DFT results

Task: estimate the RPBE result for the (111) face of AuCu3-type GdSn3.
Answer: adsorption energy of H by RPBE 0.50 eV, adsorption energy of OH by RPBE -0.61 eV and adsorption energy of H less that of OH by RPBE 1.11 eV

Task: estimate the RPBE result for the (210) face of GeTi (space group Pnma).
Answer: adsorption energy of H by RPBE 0.10 eV, adsorption energy of N by RPBE -0.39 eV and adsorption energy of H less that of N by RPBE 0.488 eV

Q: What does RPBE give for Ta8Ru (space group I4/mmm)?
A: The adsorption energy of H by RPBE is -0.87 eV.

Task: estimate the RPBE result for the (010) face of Ag2GeMgS4 (space group Pc).
Answer: adsorption energy of H by RPBE 0.88 eV

Q: What does RPBE give for MgAuSb (space group F-43m)?
A: The adsorption energy of H by RPBE is 0.15 eV.

Q: What does RPBE give for alpha-Ta5Si3 (space group I4/mcm)?
A: The adsorption energy of H by RPBE is -1.02 eV.

Q: What does RPBE give for the (010) face of MoNb (space group Cmmm)?
A: The adsorption energy of H by RPBE is -0.77 eV, the adsorption energy of N by RPBE is -1.62 eV and the adsorption energy of H less that of N by RPBE is 0.85 eV.

Q: What does RPBE give for the (11-22) face of AsSb3Zr5 (space group P63/mcm)?
A: The adsorption energy of H by RPBE is -0.86 eV.